{"compound": "orthorhombic barium azide (BaN6)", "space_group": "Fddd", "method": "HSE06", "calculated band-gap energy [eV]": 4.96}
{"compound": "tetragonal SrGaN", "space_group": "P4/nmm", "system": "-1% [100] uniaxial strain", "method": "r2SCAN", "electronic DOS in a window of about ±0.2 eV centered on the Fermi energy [states/eV per atom]": 0.165, "E(ε) − E(0) [meV per atom]": 0.516, "longitudinal stress in uniaxial tension (+) or compression (−) [GPa]": -0.909}